DFT results

amorphous ternary oxide containing gallium and zinc in a mole ratio of 5 to 1, Ga atom (bonded to 4 O and 1 H; to 4 O without the defect; 2.08 Å from the defect) at an O vacancy holding one H (charge -1; as H on metal; the missing O was bonded to 2 Ga and 2 Zn; nearest metals Zn at 1.6 Å, Ga at 1.8 Å, Ga at 2.1 Å, Zn at 2.2 Å and Ga at 3.2 Å); LAK on r2SCAN geometries (remark: such values missed their lab check; a learned potential made the glass; metals trap two of the electrons); ⁷¹Ga quadrupole coupling constant (C_Q) 14.8 MHz
amorphous ternary oxide containing indium and gallium in a mole ratio of 1 to 5, Ga atom (with a share of the trapped electrons; neighbours O at 1.89, 1.90 and 1.93 Å; nearest metal Ga at 2.56 Å; 1.77 Å from the defect) at an O vacancy (charge 0; the missing O was bonded to 3 Ga; nearest metals Ga at 1.5 Å, Ga at 1.8 Å, Ga at 2.4 Å, Ga at 2.9 Å and In at 3.6 Å); LAK on r2SCAN geometries (remark: such values missed their lab check; a learned potential made the glass); ⁷¹Ga quadrupole coupling constant (C_Q) -24.3 MHz; η_Q 0.55
glassy Ga2O3, Ga atom (bonded to 5 O; 2.98 Å from the defect) at an O vacancy (charge 0; the missing O was bonded to 3 Ga; nearest metals Ga at 1.4 Å, Ga at 1.8 Å, Ga at 2.2 Å, Ga at 2.8 Å and Ga at 3.0 Å); DFT-r2SCAN (remark: such values missed their lab check; a learned potential made the glass); ⁷¹Ga quadrupole coupling constant (C_Q) 14.3 MHz; η_Q 0.87